Simulation summary

Gd2Ni2Sn (Immm) was studied in GGA-PBEsol, where its lowest optical phonon frequency at Γ (imaginary shown as negative) equals 101.8 1/cm.

Within GGA-PBEsol, ordered Cs1.5Rb0.5Se (P-4m2) is found to have a lowest optical phonon frequency at Γ (imaginary shown as negative) of 38.36 1/cm, an average electronic part of the relative permittivity of 3.616, an orientationally averaged refractive index in the long-wavelength limit of 1.902 and an optical birefringence (extraordinary minus ordinary) of 0.000.

strontium fluorotitanate (R-3m) was studied in r2SCAN meta-GGA, where its lowest optical phonon frequency at Γ (imaginary shown as negative) equals -47.17 1/cm.

Within HSE06 hybrid DFT, cubic barium silicide ((111) biaxial strain, ε = +1%) is found to have a lowest optical phonon frequency at Γ (imaginary shown as negative) of 54.59 1/cm.

Within MACE-MPA-0 (machine-learned potential), LiNiSiY (F-43m) (fixed LiYPdSi cell) is found to have a lowest optical phonon frequency at Γ (imaginary shown as negative) of 131.9 1/cm.

InS3Y (Cmc2_1) was studied in PET-OMat-S+D3(BJ) (machine-learned potential), where its lowest optical phonon frequency at Γ (imaginary shown as negative) equals 25.90 1/cm.

lead orthogermanate (P1) was studied in rVV10, where its lowest optical phonon frequency at Γ (imaginary shown as negative) equals 49.28 1/cm.

Cd3ZnSeTe3 (R3m) (-2.25% biaxial strain in the (10-10) plane, other dimensions held) was studied in GGA-PBEsol, where its lowest optical phonon frequency at Γ (imaginary shown as negative) equals 19.07 1/cm.

Within HSE06 hybrid DFT, HfNiP (P-6m2) (+1.2% biaxial strain in the (0001) plane) is found to have a lowest optical phonon frequency at Γ (imaginary shown as negative) of 141.1 1/cm.

Cs2H4Mg (I4/mmm) ((100) biaxial strain, ε = +2.4%) was studied in GGA-PBEsol, where its lowest optical phonon frequency at Γ (imaginary shown as negative) equals 60.08 1/cm, its average electronic part of the relative permittivity equals 3.759 and its orientationally averaged refractive index in the long-wavelength limit equals 1.939.

CdCl6RbTl (P312) was studied in DFT-LDA (remark: doubtful: it relaxed to a cell whose proportions differ from the given one's by over 8%), where its lowest optical phonon frequency at Γ (imaginary shown as negative) equals 31.00 1/cm.

Within GGA-PBEsol, barium hexafluorostannate (R-3m) (under uniaxial strain of +2% in the [11-20] direction) is found to have a lowest optical phonon frequency at Γ (imaginary shown as negative) of -35.64 1/cm, an average electronic part of the relative permittivity of 2.421 and an orientationally averaged refractive index in the long-wavelength limit of 1.556.